In2Al2P3As (#160) by DFT (PBEsol) (remark: doubtful) -> ε_s 12.6